Calculated properties

Q: What does DFT-HSE06 give for Ga migration along Ge–O–Si⁴⁺ (Ge replacing Si³⁺) at the Si(110)/SiO<sub>2</sub> interface under -1.2% strain (model A, across bridge 1, Si–O–Si angle 125°)?
A: The net energy change on hopping is 1.25 eV and the hopping barrier is 1.50 eV.

Q: What does PET-MAD (a learned potential, unrelaxed) give for P for Si in plane 2 (site 1, with 2 Ge and 2 Si as neighbours) at a contact of amorphous Ti0.50(Si,Ge)0.50 on Si0.5Ge0.5, sample 14?
A: The energy of segregation from the bulk is -0.501 eV.